DFT results

| compound | space group | theory | result |
|---|---|---|---|
| monoclinic Li4GeCS6 | Cm | PET-MAD-S 1.6 (machine-learned potential) | modulus of rigidity (Hill average) 11.26 GPa; Young's modulus E in the Hill approximation 29.72 GPa; polycrystalline Poisson's ratio ν (Hill average) 0.320; polycrystalline longitudinal sound velocity 4.485 km/s; aggregate shear-wave velocity VS 2.308 km/s; Debye characteristic temperature from elastic data 283.7 K |
| tetragonal Sr4TiV2O10 | I4/mmm | r²SCAN | net magnetic moment μ 0.1 μB/atom |